First-principles data

[PBEsol] ordered CsGeCl1.5Br1.5 (Cm): electron band mass = 0.14 m₀
[LDA+U] CuO (P63mc): computed bandgap = 0.00 eV
[TPSS] MoV3Se8 (C2/m): mean density of states in a window of roughly ±0.4 eV centred on EF = 0.562 states/eV per atom, spin polarisation of the electronic states near the Fermi level = 37.53 %, highest spin magnetic moment among all atomic sites = 1.516 μB
[PBEsol+D3(BJ)] Sb2STe2 (R3m) (remark: doubtful: the gap is so narrow that the bands may be inverted): hole effective mass mh* harmonically averaged over directions = 0.097 m₀
[LAK] InMg6LiO8 (P4/mmm), +0.75% isotropic strain within the (110) plane (remark: doubtful: it includes the strain energy of another functional's geometry): energy difference ΔE with respect to the unstrained lattice = 3.429 meV per atom
[PBE] ordered Hf0.5Ti0.5GeSi (F222): minimum optical phonon frequency ω_min at the Γ point (imaginary modes negative) = 95.19 1/cm
[r²SCAN] ordered InSe0.5S0.5, two-dimensional crystal (remark: without LO-TO splitting): ω_max(Γ) = 276 1/cm
[PBEsol] PtCuIrRu (P4mm): volume = 13.5 A^3/atom